First-principles data

crystal & space group & system & theory & calculated band gap [eV] \\
\hline
V$_4$GeSn$_3$ & Amm2 & - & PBEsol & 0.00 \\
LiScIrAs & F-43m & lattice fixed to that of LiScIrSb & HSE06 & 0.00 \\